1. Al4Sb3As (P-43m, #215), S_{As}, atomically ordered alloy: DD-RSH-CAM + a hydrogenic model with r2SCAN's band mass (remark: spin-orbit coupling matters here, and is left out; this method missed its lab check) charge-state transition level (1+/0) referenced to the VBM 1.45 eV, charge-state transition level (1+/0) under the CBM 0.02 eV
2. GaAl3P4 (P-43m, #215), Zr_{Ga}, atomically ordered alloy: DD-RSH-CAM (remark: less sure for a partly filled d or f shell; this method missed its lab check) charge-state transition level (1+/0) referenced to the VBM 1.79 eV, charge-state transition level (1+/0) under the CBM 0.67 eV
3. MgZn3Se4 (P-43m, #215), Al_{Zn}, atomically ordered alloy: HSE06 + a hydrogenic model with r2SCAN's band mass (remark: the host's gap may be too narrow; this method missed its lab check) charge-state transition level (1+/0) referenced to the VBM 2.61 eV, charge-state transition level (1+/0) under the CBM 0.03 eV
4. HfZrO4 (HZO) (Pc, #7), C_{O}-La_{Hf} pair, ordered alloy, ground-state structure in each charge state: r²SCAN (remark: the pair may not be bound; its two charges lie on unlike sites or axes; not checked against measurements) charge-state transition level (1-/3-) referenced to the VBM 2.93 eV, dε(-1/-3)/dP, referenced to the VBM 25 meV/GPa, pressure coefficient of the (-1/-3) transition level relative to the conduction band, as depth below the CBM -12 meV/GPa
5. diamond-cubic germanium, As_{Ge}-P_{Ge} pair, overall spin moment 0 μB when the defect charge is +2, 1 μB when it is +1: r²SCAN (remark: the pair isn't bound at some charges; this method missed its lab check) charge-state transition level (2+/1+) referenced to the VBM 0.01 eV, charge-state transition level (2+/1+) under the CBM 0.44 eV
6. ferroelectric orthorhombic hafnium oxide, N_{O}, O site in a shell of 3 Hf, mean radius 2.10 Å, charge states 0 and -1 with net moments of 1 μB and 0 μB respectively, the -1 state being metastable: r²SCAN (remark: this method missed its lab check) charge-state transition level (0/1-) referenced to the VBM 1.59 eV, charge-state transition level (0/1-) under the CBM 3.35 eV
7. argutite (germanium dioxide), Fe_{i}: r2SCAN with HSE06 band edges (remark: a lower state may be missing; less sure for a partly filled d or f shell; a charge may not be stable; an unsure finite-size correction; the host's gap may be too narrow) charge-state transition level (4+/3+) referenced to the VBM 0.08 eV, charge-state transition level (4+/3+) under the CBM 3.67 eV
8. A-lanthanum oxide, Sr_{La}-H_{i} pair, lowest formation energy configuration for each q: HSE06 (remark: the pair may not be bound; not checked against measurements) charge-state transition level (0/2-) referenced to the VBM 3.51 eV, dε(0/-2)/dP, referenced to the VBM 5 meV/GPa, pressure coefficient of the (0/-2) transition level relative to the conduction band, as depth below the CBM 0 meV/GPa